Calculations on pivalic acid adsorbed on bare Ru(0001) (1.01 nm² cell) with transition-state theory on optB88-vdW//r²SCAN+rVV10 (remark: not checked against measurements) yield an Arrhenius parameter Ea of molecular desorption at 250 °C of 1.06 eV, a 150 °C rate constant for desorption as the intact molecule, as log10(k/s⁻¹) of 4.8, a 250 °C rate constant for desorption as the intact molecule, as log10(k/s⁻¹) of 7.2, a 350 °C rate constant for desorption as the intact molecule, as log10(k/s⁻¹) of 8.8 and a 450 °C rate constant for desorption as the intact molecule, as log10(k/s⁻¹) of 10.0. Calculations on dissociative electron attachment to gas-phase SbH₂(SiH₃) forming SiH₃⁻ and SbH₂ with ωB97M-V//ωB97X-D3(BJ) (remark: not checked against measurements) yield a thermodynamic energy threshold E_thr at 0 K of 1.01 eV.